First-principles data

Calculations on the initial uptake of Mo(C6H6)2 after the inhibitor (dimethylamino)trimethylsilane (100 Pa; a layer with a one-molecule gap in each cell wherever it stays) on pristine Mo(110) compared with an amorphous Si3N4 surface carrying 4.3 NH2 and 4.3 NH groups per nm² (at 10 Pa precursor) with transition-state theory on rev-vdW-DF2//r2SCAN+rVV10 (no better than guessing on published processes) (remark: this method missed its lab check on sticking probabilities; first steps on ideal surfaces, not a film's selectivity; one patch of a glass that a learned potential made; the limits are for a further step that takes 1 s or no time; the slab has a lower form; this approach missed its lab check on selectivity; uptake on Mo(110) may be too high; uptake on Si3N4 may be too low) yield a lower bound on the uptake rate on Mo(110) relative to that on Si3N4 at 150 °C, as log10 of 18.0, a lower bound on the uptake rate on Mo(110) relative to that on Si3N4 at 250 °C, as log10 of 15.6, a lower bound on the uptake rate on Mo(110) relative to that on Si3N4 at 350 °C, as log10 of 13.9, an upper bound on log10 of the uptake-rate ratio, Mo(110) to Si3N4, at 150 °C of 21.6, an upper bound on log10 of the uptake-rate ratio, Mo(110) to Si3N4, at 250 °C of 18.3 and an upper bound on log10 of the uptake-rate ratio, Mo(110) to Si3N4, at 350 °C of 16.0.